{"compound": "orthorhombic Fe3CoNi", "space_group": "Cmcm", "method": "LDA", "remark": "doubtful: it includes the strain energy of another functional's geometry", "mixing energy relative to Fe3Co2 and Fe3Ni2 in the Fmmm structure [meV atom⁻¹]": 43.11}
{"compound": "orthorhombic Fe6Co3Ni", "space_group": "Amm2", "method": "PET-OMat-S (machine-learned potential)", "remark": "doubtful: the cell and its end members may not have kept one structure", "mixing energy relative to Fe3Co2 and Fe3Ni2 in the Fmmm structure [meV atom⁻¹]": 23.45}